Computed values

formula & case & method & result \\
\hline
gas-phase ligand-exchange reaction BBr$_{3}$ + SiCl$_{4}$ → BBr$_{2}$Cl + SiBrCl$_{3}$ & - & ωB97X-D3(BJ) & length of the reacting B–Br bond in the first reactant 1.89 Å; B–Br Mayer bond order in the first reactant (reacting bond) 1.38; first reactant's Hirshfeld charge on boron 0.09 e; length of the reacting Si–Cl bond in the second reactant 2.02 Å; Si-Cl Mayer BO (reacting bond, reactant 2) 1.25; Hirshfeld (stockholder) charge of silicon in the second reactant 0.34 e \\
WBr5 + BCl3 → WBr4Cl + BBrCl2 TS (ligand exchange, gas phase) & doublet PES, step 1 of 2 & ωB97X-D3(BJ) & boron–bromine distance for the bond that the reaction forms 2.71 Å; Mayer bond order (MBO) of the B–Br bond created during the reaction 0.23 \\